CuAu-ordered GaAlN2 (P-4m2), temperature: 300, mass of: Al, mass: 69.7 | Boltzmann equation in r2SCAN, with Al's mass set to 69.7 | r2SCAN Boltzmann-transport lattice thermal conductivity κ_lat at 300 K, averaged over x, y and z, with the mass of one element artificially changed 226.00 W m-1 K-1 | largest eigenvalue of κ_lat (r2SCAN, phonon BTE, T = 300 K, one element's mass altered) 231.11 W m-1 K-1 | minimum over directions of the lattice thermal conductivity κ_l at 300 K from r2SCAN Boltzmann transport with mass substitution on one element 215.78 W m-1 K-1 | lattice thermal conductivity anisotropy κ_max/κ_min at 300 K with one element's mass changed (BTE, r2SCAN) 1.07 | κ_lat (avg., isotopically pure, 300 K, r2SCAN-BTE, mass of one element modified) 284.84 W m-1 K-1 | r²SCAN BTE mode-averaged phonon linewidth normalized by frequency at 300 K with mass substitution on one element 0.18 %
InSiAsO6 (P2/m), temperature: 300, mass of: As, mass: 28.1 | Boltzmann equation in r2SCAN, with As's mass set to 28.1 | r2SCAN Boltzmann-transport lattice thermal conductivity κ_lat at 300 K, averaged over x, y and z, with the mass of one element artificially changed 20.22 W m-1 K-1 | largest eigenvalue of κ_lat (r2SCAN, phonon BTE, T = 300 K, one element's mass altered) 23.81 W m-1 K-1 | minimum over directions of the lattice thermal conductivity κ_l at 300 K from r2SCAN Boltzmann transport with mass substitution on one element 16.70 W m-1 K-1 | lattice thermal conductivity anisotropy κ_max/κ_min at 300 K with one element's mass changed (BTE, r2SCAN) 1.43 | κ_lat (avg., isotopically pure, 300 K, r2SCAN-BTE, mass of one element modified) 20.29 W m-1 K-1 | r²SCAN BTE mode-averaged phonon linewidth normalized by frequency at 300 K with mass substitution on one element 0.77 %
ordered Ga0.25Al0.75N (P-43m), temperature: 300, mass of: Ga, mass: 27.0 | Boltzmann equation in r2SCAN, with Ga's mass set to 27 | r2SCAN Boltzmann-transport lattice thermal conductivity κ_lat at 300 K, averaged over x, y and z, with the mass of one element artificially changed 236.29 W m-1 K-1 | largest eigenvalue of κ_lat (r2SCAN, phonon BTE, T = 300 K, one element's mass altered) 236.29 W m-1 K-1 | minimum over directions of the lattice thermal conductivity κ_l at 300 K from r2SCAN Boltzmann transport with mass substitution on one element 236.29 W m-1 K-1 | lattice thermal conductivity anisotropy κ_max/κ_min at 300 K with one element's mass changed (BTE, r2SCAN) 1.00 | κ_lat (avg., isotopically pure, 300 K, r2SCAN-BTE, mass of one element modified) 241.39 W m-1 K-1 | r²SCAN BTE mode-averaged phonon linewidth normalized by frequency at 300 K with mass substitution on one element 0.20 %
Cs2MgSnTe4 (I-42m), temperature: 300, mass of: Cs, mass: 204.4 | Boltzmann equation in r2SCAN+rVV10, with Cs's mass set to 204.4 | r2SCAN Boltzmann-transport lattice thermal conductivity κ_lat at 300 K, averaged over x, y and z, with the mass of one element artificially changed 0.97 W m-1 K-1 | largest eigenvalue of κ_lat (r2SCAN, phonon BTE, T = 300 K, one element's mass altered) 1.45 W m-1 K-1 | minimum over directions of the lattice thermal conductivity κ_l at 300 K from r2SCAN Boltzmann transport with mass substitution on one element 0.72 W m-1 K-1 | lattice thermal conductivity anisotropy κ_max/κ_min at 300 K with one element's mass changed (BTE, r2SCAN) 2.01 | κ_lat (avg., isotopically pure, 300 K, r2SCAN-BTE, mass of one element modified) 0.98 W m-1 K-1 | r²SCAN BTE mode-averaged phonon linewidth normalized by frequency at 300 K with mass substitution on one element 2.28 %